{"formula": "AgAlSiTe4", "sg": "I-4", "case": "uniaxial strain ε = +1.6% along [001]", "xc": "HSE06", "electron effective mass [m₀]": 0.48}
{"formula": "VPt4", "sg": "C2/m", "case": "on the lattice of VAu4", "xc": "r²SCAN", "density of states within about 0.4 eV of the Fermi energy [states/eV per atom]": 1.258}
{"formula": "Cu2SSnTe2", "sg": "P3m1", "xc": "LDA (VWN)", "calculated energy band gap [eV]": 0.00}
{"formula": "Sr4Sb2S", "sg": "I4/mmm", "xc": "PBEsol", "polycrystalline transverse sound velocity [km s⁻¹]": 2.144, "elastic-constant Debye temperature TD [K]": 215.7}